Calculated properties

orthorhombic Er5Sb3 [Pnma, No. 62] by r2SCAN+rVV10 => N(EF) 0.63 per eV per atom
tetragonal La2MnAgAs2O2 [P-4m2, No. 115] by DFT (r2SCAN) => Ag 4d electron count per atom (filled states) 9.8, Ag 4d-band center vs. EF (occupied states) -4.91 eV, As 4s electron count per atom (filled states) 1.7, As 4s-band center vs. EF (occupied states) -10.76 eV, As 4p electron count per atom (filled states) 4.1, As 4p-band center vs. EF (occupied states) -2.43 eV